Calculated properties

We ran r²SCAN+U shifted to the HSE06 gap on MnMg3O4 (space group I4/mmm) and found that its refractive index extrapolated to infinite wavelength is 1.80, its optical permittivity ε_opt is 3.25, its index of refraction at 589 nm is 1.83, its long-wavelength birefringence is 0.024, its birefringence value (Δn) at λ = 589 nm is 0.027 and its Abbe number is 45.
When Zn2Ag5Y (space group Immm) is calculated with r2SCAN, the shear elastic modulus is 21.7 GPa, the E-modulus is 60.2 GPa, the Poisson ratio is 0.38, the D_calc is 8.42 g/cc, the bulk modulus −V(∂P/∂V) is 83.5 GPa and the A^U is 4.1.
When Al3WZr2 (space group R-3m) is calculated with r2SCAN, the formation energy from the elements is -0.43 eV per atom.
When NiRh2Sb (space group I4/mmm) is calculated with r2SCAN, the Rh 4d electron count per atom (filled states) is 8.5, the mean energy of the filled rhodium 4d states measured from the Fermi level is -2.82 eV, the Ni 3d electron count per atom (filled states) is 8.8, the mean energy of the filled nickel 3d states measured from the Fermi level is -1.83 eV, the Sb 5s electron count per atom (filled states) is 1.5 and the mean energy of the filled antimony 5s states measured from the Fermi level is -11.07 eV.
When Ag2Sr2TeSF2 (space group P4mm) is calculated with r²SCAN shifted to the HSE06 gap, the computed onset energy in excess of the band gap E_g is 0.05 eV, the photon energy hν at the 10 per micron onset of direct absorption is 3.90 eV, the direct optical absorption coefficient α at λ = 589 nm is 2.0 per μm and the theoretical maximum power conversion efficiency of a 0.5 μm thick solar cell from direct absorption is 22.1 %.
We ran r2SCAN on Zn5Au2Ru (space group I4/mmm) and found that its Ru 4d contribution to N(E_F) in states per eV per Ru atom is 0.92, its Au 5d contribution to N(E_F) in states per eV per Au atom is 0.070 and its Zn 3d contribution to N(E_F) in states per eV per Zn atom is 0.008.
When CsScSnI6 (space group P312) is calculated with r²SCAN + SOC, the spin-orbit-induced spin splitting in the valence band is 180 meV and the CB spin splitting is 30 meV.
We ran r2SCAN on InMn2Hf3 (space group P4/mmm) and found that its unsigned quadrupole coupling constant (QCC) of In is 33.0 MHz and its maximum indium nuclear quadrupole resonance (NQR) frequency is 5.51 MHz.
When La2GeSb (space group Cmcm) is calculated with r²SCAN+rVV10, the unscreened Drude plasma frequency ħω_p is 2.31 eV, the lowest of the three principal unscreened plasma energies is 1.91 eV, the lowest plasmon energy is 13.69 eV, the α_s (opaque sample) is 58 %, the T_vis of a 10 nm film is 34 % and the hyperbolic spectral bandwidth Δ(ħω) is 0.00 eV.
When IrYbSb (space group Pnma) is calculated with r2SCAN, the average Bader volume of Yb is 15.5 Å^3, the average Bader volume of Ir is 25.4 Å^3 and the average Bader volume of Sb is 22.1 Å^3.
When GaIn4La15 (space group P4/mmm) is calculated with r2SCAN, the In 5p electron count per atom (filled states) is 2.1, the mean energy of the filled indium 5p states measured from the Fermi level is -1.20 eV, the Ga 4s electron count per atom (filled states) is 1.2, the mean energy of the filled gallium 4s states measured from the Fermi level is -5.63 eV, the Ga 4p electron count per atom (filled states) is 2.1 and the mean energy of the filled gallium 4p states measured from the Fermi level is -1.18 eV.
When VZnNaCl6 (space group P-31c) is calculated with r²SCAN+U, the NN V–Cl separation is 2.40 angstrom, the NN Zn–Cl separation is 2.46 angstrom and the NN Na–Cl separation is 2.81 angstrom.